Simulation summary

r2SCAN meta-GGA gives a Ga atom (bonded to 4 O; 3.88 Å from the defect) at an O vacancy (charge +2; the missing O was bonded to 1 In and 2 Ga; nearest metals In at 2.1 Å, Ga at 2.6 Å, Ga at 2.6 Å, In at 3.3 Å and Zn at 3.4 Å) in amorphous InGaZnO4 of low density (5.53 g/cm³) (remark: not checked against measurements; a learned potential made the glass; without the cell's charged background, about 0.2 eV higher per unit of positive charge; with the core hole its sign may differ) a Ga 1s XPS binding energy shift (initial-state approximation) referenced to the mean of all Ga sites in the defect-free film of -0.32 eV and an initial-state ΔBE(Ga 1s) vs. the same atom without the defect of -0.07 eV. HISS predicts that regular Ga-O bonding site near the all-amorphous interface of Al2O3 on In3GaZn2O8 (0.4 Å into the amorphous Al2O3 from interface 1, total charge 0, reaction: Ga-O + NH3 → Ga-NH2 + H-O) (remark: one path at one site in one model; the products have a lower arrangement; not checked against measurements) has a reaction energy (negative = exothermic) of 1.60 eV. transition-state theory on optB88-vdW//r2SCAN+rVV10 gives the reaction [C4H9S]* + Ru(tmm)(CO)3 → [C4H9S]Ru(tmm)(CO)2* + CO (Ru(tmm)(CO)3 = tricarbonyl(trimethylenemethane)ruthenium) at a full inhibitor layer of butanethiol (bound by BuSH → C4H9S* + ½ H2; 6.1 per nm²), less one molecule per cell, on clean (111) surface of copper (lateral cell area 1.48 nm², under 10 Pa of gas) (remark: not checked against measurements; with estimated vibrations) an Ea for desorption of the gaseous product (Arrhenius, 250 °C) of 0.47 eV and a base-10 logarithm of the product desorption rate constant in s⁻¹ at 250 °C of 9.5. r2SCAN+rVV10 predicts that the reaction Ru(tmm)(CO)3 → Ru(tmm)(CO)2* + CO (Ru(tmm)(CO)3 = tricarbonyl(trimethylenemethane)ruthenium) at a full inhibitor layer of bis(dimethylamino)dimethylsilane (bound by SiMe2(NMe2)2 + H* → SiC4H12N* + C2H7N; 0.7 per nm²) on amorphous SiO2 with a methylated surface, used as a model of SiOCH, having 2.8 Si-CH3 and 1.4 OH per square nanometer (cell footprint 1.45 nm²) (remark: not checked against measurements; one patch of a glass that a learned potential made; the slab may have a lower form) has an E(separated products) − E(separated reactants) of 1.37 eV. optB88-vdW//rev-vdW-DF2 gives the reaction CCO* → CO* + C* on Ru(0001) (remark: not checked against measurements) a reaction energy at infinite separation of the adsorbed species of -0.62 eV. RPBE//r2SCAN+rVV10 predicts that the etch step *NbCl3 + *Cl → NbCl4(g) (the Nb is an adatom, and takes Cl from the terrace) on Cl-covered Nb(110) (0.8 Cl atoms per nm² on the terrace) (simulation cell with a 1.23 nm² cross-section parallel to the surface) (remark: not checked against measurements) has an energy change of the surface reaction up to the adsorbed products, without desorption of 0.33 eV and a reaction energy, final state the adsorbed product in its most stable form found of 0.21 eV. r2SCAN meta-GGA predicts that a Cr-for-Zr substitution (CrZr) in m-zirconia (lowest formation energy configuration for each q) (remark: not checked against measurements) has an ε(-1/-2) − Ev of 3.97 eV, a d(ET − EV)/dp, -1/-2 level of 35 meV/GPa and a pressure coefficient of EC − ε(-1/-2) of -34 meV/GPa. r2SCAN+rVV10 predicts that a c-HfO2 (111) slab in vacuum (Fm-3m, 5 cation layers) (at +1.5% biaxial strain, bare, held to its symmetry) (remark: not checked against measurements; keeps its phase only while its symmetry is held) has an average net cation charge from Bader analysis in cation layer 1 from the surface, mean of both surfaces of 2.68 e, an average net cation charge from Bader analysis in cation layer 2 from the surface, mean of both surfaces of 2.70 e and an average net cation charge from Bader analysis in cation layer 3 from the surface, mean of both surfaces of 2.71 e.